{"compound": "Ca2MnBr6", "system": "neutral point defect Mn_Ca in a sheet, 27-atom simulation cell", "method": "MS1", "EA [eV]": 3.49}
{"compound": "CrAsTe", "space_group": "P213, #198", "system": "(001) facet, 9.4 Å thin film", "method": "r²SCAN", "EA [eV]": 4.73}
{"compound": "Rb3AuSn4", "space_group": "Pmmn, #59", "system": "(100) facet, 17.7 Å thin film", "method": "N12", "EA [eV]": 2.41}
{"compound": "PtTe", "space_group": "P42/mmc, #131", "system": "(101) facet, 10.2 Å thin film", "method": "r²SCAN", "EA [eV]": 5.03}